Relaxed structures from a DFT study of the aqueous cleavage of the Ge-Si bond of Ge(OH)2-Si on an edge of a ten-atom cage cut from silicon and capped with H, as on a (100) face, with Si elsewhere (a cluster model of SiGe) by HF; 3 further explicit waters

They can include metastable forms and fragments. Learned potentials proposed many of the starting structures.

The reactants' complex (1 F, 1 Ge, 23 H, 5 O and 9 Si atoms, singlet), relaxed in B3LYP-D4 in a continuum of water:
39
pbc="F F F"
O 0.134 0.454 -2.403
Ge -0.576 0.295 -0.698
O -2.358 0.598 -0.915
Si 0.533 1.987 0.593
Si 2.815 1.447 0.478
Si 3.163 -0.737 1.274
Si 2.404 -0.869 3.492
Si 0.106 -0.398 3.582
Si -0.269 1.782 2.788
Si -1.062 -1.985 2.3
Si -0.289 -1.954 0.084
Si 2.024 -2.336 -0.02
F -0.271 2.554 -3.485
O -0.841 -1.559 -3.858
O -2.528 3.117 -1.986
O -3.286 -1.285 -2.673
H -0.164 -0.302 -2.99
H -2.506 1.521 -1.248
H 0.245 3.327 0.013
H 3.285 1.571 -0.928
H 3.594 2.398 1.318
H 4.623 -1.037 1.226
H 2.658 -2.235 4.029
H 3.148 0.106 4.336
H -0.368 -0.482 4.994
H -1.722 2.102 2.821
H 0.444 2.753 3.663
H -0.84 -3.34 2.876
H -2.522 -1.7 2.322
H -1.051 -2.887 -0.788
H 2.472 -2.275 -1.438
H 2.326 -3.694 0.509
H -0.08 1.638 -3.035
H -0.461 -2.408 -3.586
H -1.757 -1.549 -3.478
H -1.726 3.047 -2.545
H -2.311 3.791 -1.323
H -3.948 -0.892 -3.262
H -3.039 -0.564 -2.04

The products' complex (1 F, 1 Ge, 23 H, 5 O and 9 Si atoms, singlet), relaxed in B3LYP-D4 in a continuum of water:
39
pbc="F F F"
O 1.409 -0.951 2.465
Ge 1.551 0.376 1.271
O 0.021 1.262 1.26
Si 2.383 -0.073 -0.921
Si 1.941 1.861 -2.177
Si -0.321 2.1 -2.759
Si -1.12 0.11 -3.711
Si -0.933 -1.637 -2.157
Si 1.347 -2.008 -1.752
Si -2.081 -1.177 -0.147
Si -2.985 0.988 -0.064
Si -1.761 2.755 -1.016
F 2.696 1.5 2.101
O 3.154 -2.959 1.946
O -0.733 -1.319 4.091
O -1.333 1.296 3.607
H 2.047 -1.691 2.288
H -0.465 1.283 2.128
H 3.843 -0.273 -0.715
H 2.741 1.757 -3.429
H 2.423 3.044 -1.414
H -0.357 3.174 -3.796
H -2.547 0.291 -4.098
H -0.347 -0.228 -4.939
H -1.488 -2.887 -2.753
H 2.044 -2.36 -3.019
H 1.55 -3.118 -0.781
H -1.185 -1.451 1.004
H -3.216 -2.14 -0.061
H -3.344 1.324 1.342
H -2.766 3.648 -1.669
H -1.057 3.577 -0.002
H -4.267 0.916 -0.826
H 2.929 -3.369 1.095
H 4.051 -2.612 1.817
H 0.077 -1.257 3.527
H -0.407 -1.493 4.987
H -1.219 0.348 3.87
H -2.277 1.394 3.408

An intermediate (1 F, 1 Ge, 23 H, 5 O and 9 Si atoms, singlet), relaxed in B3LYP-D4 in a continuum of water:
39
pbc="F F F"
O -2.79 0.702 -1.293
Ge -1.085 0.568 -0.515
O -1.687 1.724 0.896
Si 0.576 1.875 -1.641
Si 1.71 3.026 0.06
Si 2.592 1.492 1.607
Si 4.068 0.07 0.458
Si 2.904 -1.143 -1.183
Si 2.03 0.393 -2.729
Si 1.279 -2.445 -0.097
Si -0.231 -1.06 1.038
Si 0.955 0.165 2.651
F -0.954 -0.99 -1.949
O -2.65 -2.746 -0.939
O -4.19 -0.904 0.039
O -3.528 0.278 2.222
H -2.737 0.28 -2.167
H -2.085 2.542 0.559
H -0.065 2.823 -2.596
H 0.788 3.981 0.735
H 2.838 3.814 -0.511
H 3.351 2.245 2.651
H 4.71 -0.87 1.42
H 5.149 0.876 -0.177
H 3.864 -2.044 -1.887
H 1.345 -0.296 -3.854
H 3.175 1.158 -3.303
H 0.598 -3.367 -1.044
H 2.001 -3.291 0.899
H -1.314 -1.849 1.686
H 1.662 -0.763 3.58
H 0.041 1.006 3.469
H -3.949 -0.596 0.987
H -3.086 -3.26 -1.635
H -1.999 -2.154 -1.407
H -3.65 -1.731 -0.218
H -3.727 -0.175 -0.554
H -3.075 -0.208 2.928
H -2.835 0.874 1.813

An intermediate (1 F, 1 Ge, 23 H, 5 O and 9 Si atoms, singlet), relaxed in B3LYP-D4 in a continuum of water:
39
pbc="F F F"
O -0.499 0.272 -4.053
Ge 0.389 -0.378 -2.624
O -0.865 -1.485 -1.975
Si 1.472 1.216 -1.204
Si 3.481 0.314 -0.37
Si 3.346 -0.465 1.837
Si 2.23 1.177 3.09
Si -0.033 1.181 2.471
Si -0.166 2.028 0.286
Si -0.88 -1.003 2.657
Si 0.062 -2.391 1.009
Si 2.224 -2.527 1.931
F 1.558 -1.514 -3.377
O -3.308 -0.666 -1.878
O -3.034 1.182 -3.608
O -3.911 0.273 0.45
H 0.032 0.913 -4.555
H -2.348 -1.019 -1.872
H 1.789 2.28 -2.2
H 3.931 -0.745 -1.314
H 4.457 1.437 -0.456
H 4.758 -0.572 2.317
H 2.346 0.864 4.543
H 2.85 2.516 2.873
H -0.775 2.157 3.327
H 0.048 3.503 0.318
H -1.494 1.784 -0.34
H -2.367 -0.877 2.489
H -0.72 -1.365 4.103
H -0.46 -3.723 1.523
H 2.333 -2.973 3.358
H 3.097 -3.478 1.172
H -0.582 -1.813 -1.055
H -3.288 0.123 -2.544
H -3.52 -0.297 -0.949
H -3.009 2.071 -3.22
H -2.093 0.961 -3.824
H -3.408 -0.166 1.161
H -3.642 1.205 0.501

An intermediate (1 F, 1 Ge, 23 H, 5 O and 9 Si atoms, singlet), relaxed in B3LYP-D4 in a continuum of water:
39
pbc="F F F"
O 1.071 1.325 -2.605
Ge 0.899 0.373 -1.043
O -1.282 0.808 -1.351
Si 0.367 -1.968 -1.068
Si 2.004 -2.938 0.307
Si 1.983 -1.911 2.422
Si -0.14 -2.254 3.367
Si -1.783 -1.236 2.032
Si -1.737 -2.27 -0.078
Si -1.348 1.073 2.006
Si 0.767 1.485 1.079
Si 2.393 0.405 2.383
F 2.785 0.115 -1.003
O -2.021 -0.328 -3.701
O -1.815 3.443 -1.284
O 0.665 3.999 -2.241
H 1.99 1.23 -2.906
H -1.592 0.443 -2.218
H 0.419 -2.508 -2.456
H 3.35 -2.849 -0.32
H 1.694 -4.382 0.508
H 3.012 -2.565 3.283
H -0.18 -1.678 4.741
H -0.412 -3.715 3.477
H -3.122 -1.465 2.651
H -1.958 -3.729 0.14
H -2.831 -1.777 -0.954
H -2.413 1.822 1.289
H -1.347 1.54 3.422
H 1.045 2.941 0.938
H 3.762 0.698 1.88
H 2.313 0.897 3.788
H 0.854 3.044 -2.428
H -1.216 -0.63 -4.15
H -2.507 -1.144 -3.499
H -1.516 1.776 -1.344
H -1.878 3.723 -0.358
H -0.935 3.773 -1.6
H 0.662 4.434 -3.107
